Computed values

Rb3CdH5 [I4/mcm] / r2SCAN shifted to the HSE06 gap / energy at which direct absorption first reaches 1 per micrometre: 4.25 eV / calculated blueshift of the absorption onset from the bandgap: 0.09 eV / energy at which direct absorption first reaches 10 per micrometre: 5.10 eV / α<sub>dir</sub>(589 nm): 0.00 per μm / η<sub>max</sub> of an ideal 0.5 μm thick solar cell (direct transitions only): 0.0 %
C<sub>10</sub>H<sub>14</sub>Cl<sub>3</sub>NO<sub>5</sub> [P2<sub>1</sub>] / r2SCAN+rVV10 shifted to the HSE06 gap / energy at which direct absorption first reaches 1 per micrometre: 4.91 eV / calculated blueshift of the absorption onset from the bandgap: 0.02 eV / energy at which direct absorption first reaches 10 per micrometre: 5.33 eV / α<sub>dir</sub>(589 nm): 0.00 per μm / η<sub>max</sub> of an ideal 0.5 μm thick solar cell (direct transitions only): 0.0 %
HfTm<sub>2</sub>Cs<sub>2</sub>S<sub>6</sub> [C2/m] / r2SCAN+rVV10 shifted to the HSE06 gap (remark: 4f levels left out) / energy at which direct absorption first reaches 1 per micrometre: 3.68 eV / calculated blueshift of the absorption onset from the bandgap: 0.78 eV / energy at which direct absorption first reaches 10 per micrometre: 3.85 eV / α<sub>dir</sub>(589 nm): 0.00 per μm / η<sub>max</sub> of an ideal 0.5 μm thick solar cell (direct transitions only): 0.6 %
C<sub>12</sub>H<sub>12</sub>Cl<sub>2</sub>N<sub>2</sub>O<sub>4</sub>S [P-1] / r2SCAN+rVV10 shifted to the HSE06 gap / energy at which direct absorption first reaches 1 per micrometre: 4.47 eV / calculated blueshift of the absorption onset from the bandgap: 0.09 eV / energy at which direct absorption first reaches 10 per micrometre: 4.51 eV / α<sub>dir</sub>(589 nm): 0.00 per μm / η<sub>max</sub> of an ideal 0.5 μm thick solar cell (direct transitions only): 0.0 %
Li<sub>2</sub>GeBr<sub>4</sub> [Fdd2] / r2SCAN+rVV10 shifted to the HSE06 gap / energy at which direct absorption first reaches 1 per micrometre: 3.65 eV / calculated blueshift of the absorption onset from the bandgap: 0.42 eV / energy at which direct absorption first reaches 10 per micrometre: 3.73 eV / α<sub>dir</sub>(589 nm): 0.00 per μm / η<sub>max</sub> of an ideal 0.5 μm thick solar cell (direct transitions only): 0.6 %
Ca<sub>2</sub>TeAt<sub>2</sub> [P-3m1] / r2SCAN+rVV10 shifted to the HSE06 gap / energy at which direct absorption first reaches 1 per micrometre: 3.88 eV / calculated blueshift of the absorption onset from the bandgap: 0.68 eV / energy at which direct absorption first reaches 10 per micrometre: 3.97 eV / α<sub>dir</sub>(589 nm): 0.00 per μm / η<sub>max</sub> of an ideal 0.5 μm thick solar cell (direct transitions only): 0.1 %
Al<sub>2</sub>NiO<sub>4</sub> [Cm] / r2SCAN+U shifted to the HSE06 gap / energy at which direct absorption first reaches 1 per micrometre: 4.26 eV / calculated blueshift of the absorption onset from the bandgap: 0.27 eV / energy at which direct absorption first reaches 10 per micrometre: 5.90 eV / α<sub>dir</sub>(589 nm): 0.00 per μm / η<sub>max</sub> of an ideal 0.5 μm thick solar cell (direct transitions only): 0.0 %
ZrPbO<sub>3</sub> [I4/mcm] / r2SCAN shifted to the HSE06 gap / energy at which direct absorption first reaches 1 per micrometre: 3.33 eV / calculated blueshift of the absorption onset from the bandgap: 0.21 eV / energy at which direct absorption first reaches 10 per micrometre: 4.46 eV / α<sub>dir</sub>(589 nm): 0.00 per μm / η<sub>max</sub> of an ideal 0.5 μm thick solar cell (direct transitions only): 1.9 %
CsRbCN2 [Cm] / r2SCAN shifted to the HSE06 gap / energy at which direct absorption first reaches 1 per micrometre: 4.43 eV / calculated blueshift of the absorption onset from the bandgap: 0.48 eV / energy at which direct absorption first reaches 10 per micrometre: 4.97 eV / α<sub>dir</sub>(589 nm): 0.00 per μm / η<sub>max</sub> of an ideal 0.5 μm thick solar cell (direct transitions only): 0.0 %
YCe<sub>2</sub>Rb<sub>3</sub>S<sub>6</sub> [C2/m] / r2SCAN+rVV10 shifted to the HSE06 gap / energy at which direct absorption first reaches 1 per micrometre: 3.02 eV / calculated blueshift of the absorption onset from the bandgap: 0.08 eV / energy at which direct absorption first reaches 10 per micrometre: 5.42 eV / α<sub>dir</sub>(589 nm): 0.00 per μm / η<sub>max</sub> of an ideal 0.5 μm thick solar cell (direct transitions only): 3.7 %
CaLiRbBr<sub>4</sub> [P2<sub>1</sub>/m] / r2SCAN+rVV10 shifted to the HSE06 gap / energy at which direct absorption first reaches 1 per micrometre: 5.51 eV / calculated blueshift of the absorption onset from the bandgap: 0.14 eV / energy at which direct absorption first reaches 10 per micrometre: 6.30 eV / α<sub>dir</sub>(589 nm): 0.00 per μm / η<sub>max</sub> of an ideal 0.5 μm thick solar cell (direct transitions only): 0.0 %
KBiZn2Cl8 [R-3] / r2SCAN shifted to the HSE06 gap + spin-orbit coupling / energy at which direct absorption first reaches 1 per micrometre: 3.52 eV / calculated blueshift of the absorption onset from the bandgap: 0.07 eV / energy at which direct absorption first reaches 10 per micrometre: 3.84 eV / α<sub>dir</sub>(589 nm): 0.00 per μm / η<sub>max</sub> of an ideal 0.5 μm thick solar cell (direct transitions only): 1.1 %